Simulation summary

silver(II) fluoride in P2₁/c by PBE+D3(BJ) → shortest distance from Ag to another atom 2.092 Å